Calculated properties

CoMo3 [C2/m] by DFT (LDA) → density of states N(E) averaged over approximately EF ± 0.4 eV 1.176 states/eV per atom, spin polarisation in the vicinity of the Fermi level -14.31 %, largest atomic spin magnetic moment 0.976 μ_B
MoCr5 [C2/m] by PET-OMat-S (machine-learned potential) → bulk modulus B 211 GPa
CdHgZn2Te3Se [Cm] by DFT (LDA) (remark: doubtful: it includes the strain energy of another functional's geometry) → ΔH_mix relative to CdHgZn2Te4 (Cm) and CdHgZn2Se4 (Cm) 8.457 meV atom⁻¹
YNiAuZn [R3m] by SevenNet-l3i5 (machine-learned potential) → lowest q = 0 optical phonon frequency ν_opt (minus sign if imaginary) 94.81 cm^-1
Au8Mn3Cu [C2/m] by DFT-HSE06 (remark: doubtful: the cell and its end members may not have kept one structure) → ΔH_mix relative to Au2Cu (I4/mmm) and Au2Mn (I4/mmm) 22.38 meV atom⁻¹
cobalt monoboride [Cmcm], strained +2.25% in shear between [010] and [100] by optB88-vdW → density of states N(E) averaged over approximately EF ± 0.2 eV 0.371 states/eV per atom, Fermi-surface average of vF 3.068 10⁵ m/s, strain energy 1.792 meV atom⁻¹, shearing stress (τ) 3.271 GPa
BeZnTe2 [R3m], biaxially strained by +3% in the (0001) plane by DFT-r2SCAN → lattice strain perpendicular to the (0001) planes -1.419 %
chalcopyrite silver aluminium telluride, under 2 GPa pressure by DFT-r2SCAN → calculated lowest direct bandgap 1.846 eV; vs experimental value: AgAlTe2 (I-42d) at ambient pressure: band gap 2.27 eV
W3VCN [Imm2] by LDA (VWN) → calculated energy gap 0.0 eV
NaAg3ZrSe4 [P-43m], biaxially strained by -1% in the (111) plane by r²SCAN+D3(BJ)-ATM → direction-averaged optical dielectric constant 5.255, isotropically averaged refractive index n(λ → ∞) 2.292
InGa5As6 [R3] by PET-MAD-S 1.6 (machine-learned potential) → volume per atom 24 A^3/atom
GaAl2P3 [P3m1] by DFT-HSE06 → calculated lowest direct bandgap 3.047 eV
HfTiFe10 [C2/m] by PBEsol+DMFT → calculated energy gap 0.0 eV
Cs2ZnF4 [I4/mmm] by DFT-PBEsol (remark: without LO-TO splitting) → highest-frequency Γ mode without LO–TO splitting 377 cm^-1
ZnAg [I41/amd] by MACE-MPA-0 (machine-learned potential) → formation energy per atom -0.1 eV per atom; vs experimental value: ZnAg (phase not stated): formation enthalpy -14.2 kJ/mol (298 K)
Nb2Mo3 [R-3m], under 4 GPa pressure by DFT-HSE06 → density of states N(E) averaged over approximately EF ± 0.2 eV 0.432 states/eV per atom